DFT results

Mg2Zn3SeS4 (I-4m2), Va(Zn), at (0, 0, 0), Wyckoff 2a by r2SCAN with HSE06 band edges (remark: further charges may be stable) => emission width at 300 K (electron capture at charge -1) 0.40 eV
hexagonal La2O2S (P-3m1), single O ↔ S site swap, charge: 0 by r2SCAN meta-GGA => energy to exchange two nearby atoms 2.93 eV